Computed values

* CoFe2B2 (P4/mbm): DFT (r2SCAN) shortest B–B distance 1.80 angstrom, closest Fe–B contact distance 2.17 angstrom, closest Co–B contact distance 2.19 angstrom